r²SCAN+rVV10 run on a shorted capacitor of polar (Pca21) ZrO2 (001) between Mo(110) electrodes, 8 cation planes thick, bcc Mo strained to fit the film, abrupt single-domain model, polarization counted from cubic fluorite, with 1 O added for each outermost cation at its top interface (remark: not checked against measurements; such voltages were far off in lab checks, mostly with the wrong sign) finished: (φn^top − φn^bottom)/e at zero displacement field = 0.17 V